crystal  space group  theory  remark  heat of formation [eV/atom]  experiment
ScGaAl2N4  P-42m  PBE  -  -1.19  -
ordered GeS0.25Te0.75  Pm  r²SCAN  doubtful: it includes the strain energy of another functional's geometry  -0.04  -
Ti3TaNb4Ru8  P4mm  SCAN  doubtful: it includes the strain energy of another functional's geometry  -0.50  -
V2N  I4_1/amd  SCAN  doubtful: it includes the strain energy of another functional's geometry  -0.95  V2N (P-31m): formation enthalpy = -264.5 kJ/mol (298 K)
KPrH2  P-3m1  r²SCAN  doubtful  -0.30  -
Sn4PbGe3  P3m1  rSCAN  doubtful: it includes the strain energy of another functional's geometry  0.11  -
PbS2  I4/mcm  r²SCAN  -  -0.42  -
Mo6Cu7  R-3m  PBE  doubtful: it includes the strain energy of another functional's geometry  0.22  -
SnSi3C2Ge2  P3m1  LDA  doubtful: it includes the strain energy of another functional's geometry  0.27  -
trigonal Cs3Sb2Br9  P-3m1  PBE+D4  -  -1.43  -
PbSi4C5  R3m  SevenNet-l3i5 (machine-learned potential)  -  0.23  -
TiHf2C2N  I4mm  PBEsol  -  -1.33  -